{"formula": "Sb2S3", "case": "sheet, on the lattice of Sb2Se3", "xc": "HSE06@PBE", "computed Eg^dir [eV]": 1.405}